HSE06 on r²SCAN geometries gives an O atom (bonded to 3 Ga; 2.85 Å from the defect) at an O vacancy holding one H (charge +1; as H on metal; the missing O was bonded to 3 Ga; nearest metals Ga at 1.7 Å, Ga at 2.7 Å, Ga at 2.8 Å, Ga at 3.1 Å and Ga at 3.4 Å) in amorphous Ga-Zn oxide (Ga:Zn = 5:1) (remark: such values missed their lab check; a learned potential made the glass) a quadrupole coupling C_Q of ¹⁷O of 6.63 MHz.

harmonic transition-state theory on optB88-vdW//rev-vdW-DF2 gives Si2H6* → 2 SiH3* over I-covered, Si-terminated Mo3Si(110) at an I density of 5.9 nm⁻² (1.35 nm² cell) (remark: the same calculation in rev-vdW-DF2 missed its lab check on clean surfaces' barriers; the layer rearranges into a higher form than its reference, and a lower one may exist) a log10 of the reaction probability per collision from the gas (300 °C, if the layer doesn't block it) of -18.5.

transition-state theory on r²SCAN+rVV10 with PBEsol's prefactor gives a single Ti adatom at a B step (with a triangular microfacet) of Rh(111) (remark: this method missed its lab check on barriers; the slab's magnetism may be an artefact) a rate per path of descending the step by a hop (25 °C) of 0.025 s⁻¹, a rate per path of descending the step by a hop (100 °C) of 17 s⁻¹, a rate per path of descending the step by a hop (250 °C) of 27000 s⁻¹ and a rate per path of descending the step by a hop (400 °C) of 1.6e+06 s⁻¹.

ωB97M-V//r²SCAN+rVV10 gives the reaction C2H5* + H* → C2H6(g) (recombinative desorption) at a threefold atom at the trench's edge and the dimer atom that it bears (Ga-C2H5 and As-H) on otherwise bare β2(2×4)-reconstructed GaAs(001) surface (2.55 nm² cell) (remark: r2SCAN+rVV10 missed its lab check on barriers; a higher saddle may lie on the way; the surface rearranged as it relaxed) an activation barrier of 2.03 eV and a reverse barrier (from the adsorbed products) of 2.20 eV.

RPBE//r²SCAN+rVV10 gives the reaction Cl(g) → Cl(surface) on initially unpassivated InP(110) with chlorine adsorbed to an areal density of 2.7 atoms/nm² (1.47 nm² cell) (remark: r2SCAN+rVV10 missed its lab check on metals; a rebuilt layer, which a real surface needn't reach) a mean reaction energy (from zero up to this coverage) of -2.90 eV.

r²SCAN+rVV10 gives the reaction Hf* + F* + Hhfac(g) → Hf(hfac)* + HF(g) at a top Hf atom (originally bonded to 6 F) on HfF4(-111) (1.78 nm² cell) (remark: not checked against measurements) a reaction energy of the ligand's uptake of -0.62 eV.

optB88-vdW//rev-vdW-DF2 predicts that the reaction SiH2(CH3)2* → SiH2CH3* + CH3* on Pt(111) (remark: the same calculation in rev-vdW-DF2 missed its lab check; the path may rise further; it probably has a faster way to split; only an estimate, as no saddle converged; a reactant or product has no intact minimum; further bonds break past the saddle) has an energy of the transition state relative to the gas-phase reactant of -0.20 eV.

rev-vdW-DF2 predicts that the reaction Cu(C2H5)* → Cu* + C2H5* on Al/Cu-terminated θ-CuAl2(101) (remark: this method puts whole depositions too far uphill) has a reaction energy (each species adsorbed separately) of -0.26 eV.

r2SCAN predicts that a Si vacancy with added H near the interface of nitrided SiO2 on 4H-SiC(11-20) (2.2 Å into the 4H-SiC from interface 1) (remark: one site in one model; the defect moves or rebonds away from this site; includes a wider rearrangement of the stack; not checked against measurements) has a passivation reaction energy (negative if exothermic) exchanging atoms with H2 molecules (Fermi level at mid-gap of 4H-SiC) of -1.60 eV.

optB88-vdW//rev-vdW-DF2 predicts that the reaction HfH(Cp)* → Hf(Cp)* + H* on Hf/N-terminated HfN(100) (remark: the same calculation in rev-vdW-DF2 missed its lab check) has an activation barrier from the adsorbed reactant of 1.20 eV.

ωB97X-D3(BJ) predicts that the gas-phase formation of Ti(OH)4 and HBr from Ti(OH)3Br and H2O by protonolysis has a Ti-O distance (new bond in the first product) of 1.80 Å, a Ti-O Mayer bond order (new bond in the first product) of 1.05, a Hirshfeld charge on the Ti in the first product of 0.70 e, a H-Br distance (new bond in the second product) of 1.42 Å and a H-Br Mayer bond order (new bond in the second product) of 0.99.

r²SCAN on HSE06 geometries predicts that a nearest-neighbor Ga_Al–Li_Al pair in AlN (charge -1, spin 1/2, about Cs symmetry, nucleus: N with 3 Al at 1.82 to 1.85 Å and 1 Li at 1.95 Å, 3.31 Å from the atom with the most spin, mean of 2 alike) has a net spin on the atom (in its Voronoi cell) of 0.050 electrons.

PBEsol predicts that Sc on C's site in 4H-SiC in P63mc (4H polytype, hexagonal (h) C site, charge +3, 2 unpaired electrons, Sc relaxed off the site, like an interstitial beside a vacancy) (remark: from a small supercell, whose images affect the defect strongly) has a distance from Sc to C (the 2 nearest C among the neighbors of Sc and of its starting site) of 2.17 Å, a stretching force constant between Sc and C (the 2 nearest C among the neighbors of Sc and of its starting site) of 7.7 eV/Å², a distance from Sc to Si (the nearest Si among the neighbors of Sc and of its starting site) of 2.32 Å, a stretching force constant between Sc and Si (the nearest Si among the neighbors of Sc and of its starting site) of 12.9 eV/Å², a distance from Sc to C (the 3rd to 4th nearest C among the neighbors of Sc and of its starting site) of 2.42 Å and a stretching force constant between Sc and C (the 3rd to 4th nearest C among the neighbors of Sc and of its starting site) of 2.3 eV/Å².

optB88-vdW//rev-vdW-DF2 predicts that the reaction CH3OH* → CH3* + OH* on Mo(110) precovered with 2.9 (CH3)3CN per nm² (1.75 nm² cell) (remark: the same calculation in rev-vdW-DF2 missed its lab check on clean surfaces' barriers; a structure isn't fully relaxed; a lower path, on which other bonds change too, may exist) has an activation barrier from the adsorbed reactant of 1.12 eV, a reverse activation barrier from the separately adsorbed products of 3.18 eV and an energy of the transition state relative to the gas-phase reactant of 0.57 eV.

HSE06-D3(BJ)//r²SCAN+rVV10 with a CCSD(T) cluster correction gives the reaction Ga(CH3)2* + H* → GaCH3* + CH4(g) (elimination from an adsorbed fragment; the group's CH3 leaves with the other site's H, and its Ga atom bonds to that site) at two bonded surface atoms (Si-Ga(CH3)2 and Si-H) on otherwise hydrogen-terminated Si(110) surface (1.25 nm² cell) (remark: not checked against measurements) a reaction energy (to the separated products) of 1.14 eV, a reaction energy (to the adsorbed products, before desorption) of 0.99 eV and a desorption energy of the gaseous product of 0.15 eV.

r²SCAN+rVV10 gives a C atom (in CH3; bonded to 3 H, and to Si of the surface) of reacted Pt(MeCp)Me3 (split into C9H15Pt (on N and Si) and H (on N)) on clean β-Si3N4(0001) surface (coverage 0.67 per nm²) (remark: the surface is metastable, as it has a lower form; other products may be lower) a shortest bond length C-H of 1.09 Å, a longest bond length C-H of 1.11 Å, a bond length C-Si (to the surface) of 1.85 Å and a height above the adsorbate-free surface's top heavy atom of 1.4 Å.

transition-state theory on PBEsol with r²SCAN+rVV10's prefactor predicts that a single Al adatom on W(100) (remark: the same calculation in r2SCAN+rVV10 missed its lab check on barriers; the prefactor is assumed, and may be tenfold off) has a rate per path of exchange with a surface atom (25 °C) of 2e-19 s⁻¹, a rate per path of exchange with a surface atom (100 °C) of 4.6e-13 s⁻¹, a rate per path of exchange with a surface atom (250 °C) of 8.1e-06 s⁻¹ and a rate per path of exchange with a surface atom (400 °C) of 0.084 s⁻¹.

ωB97M-V/C-PCM//B3LYP-D4 gives the aqueous oxidation of the Ge-H bond of GeH2(SiH3)-H (a cluster model of SiGe) by H2O2 with HCl (3 further explicit waters, etchant at 1 mol/L, its parts already together, one-step oxidation) (remark: this method missed its lab check; probably too high, as this functional overestimates saddles with a long O-O bond) a Gibbs energy of the transition state relative to the separated reactants (Ge-O forms, H-O forms, Ge-H breaks and O-O breaks, 25 °C) of 132.7 kJ/mol.

LAK on r²SCAN geometries predicts that a Zn atom (bonded to 4 O; 3.70 Å from the defect) at an O vacancy holding two H (charge 0; as two H on metals; the missing O was bonded to 2 In and 1 Ga; nearest metals In at 1.8 Å, In at 2.1 Å, Ga at 2.9 Å, In at 3.2 Å and In at 3.5 Å) in amorphous oxide with a metal composition of In:Ga:Zn = 10:1:1 (remark: such values missed their lab check; a learned potential made the glass) has a quadrupole coupling C_Q of ⁶⁷Zn of 17.6 MHz.

r²SCAN+rVV10 predicts that an F atom (bonded to Si of the surface) of reacted NF3 (split into FN (on Ge and Si), F (on Si) and F (on Ge)) on adsorbate-free (100) surface of Si0.5Ge0.5 with p(2×2)-ordered tilted dimers (coverage 0.82 per nm²) (remark: one random arrangement of the alloy; other products may be lower) has a bond length F-Si (to the surface) of 1.60 Å and a height above the adsorbate-free surface's top heavy atom of 0.8 Å.

DD-r²SCAN gives the point defect Cu_Al in sapphire (Al2O3) (net spin 1 μB at charge -1 and 0 μB at charge -2) (remark: such barriers missed their lab check, and real ones can be far lower) a classical capture barrier from the configuration-coordinate curves (electron capture at charge -1) of 1.05 eV and a Marcus capture barrier (electron capture at charge -1) of 0.65 eV.

RPBE//rev-vdW-DF2 predicts that the dissociation of adsorbed Zr(CH3O)(CH3) into adsorbed Zr(CH3) and CH3O on Si-terminated ZrSi2(021) (lattice parameters c < a < b) (remark: the barrier may be too low, as DFT didn't follow the whole path) has an activation barrier from the adsorbed reactant of 0.78 eV.

PBEsol on r²SCAN geometries gives Li interstitial in a-TeO2 (Fermi level at mid-gap) (remark: not checked against measurements; a learned potential made the glass) a most stable charge state of 1 e.

ωB97X-D3(BJ) predicts that the Sn(CH3)4 + CH3SH → Sn(CH3S)(CH3)3 + CH4 protolysis transition state in the gas phase (singlet path) has a H-C distance (forming bond) of 1.38 Å and a H-C Mayer bond order (forming bond) of 0.41.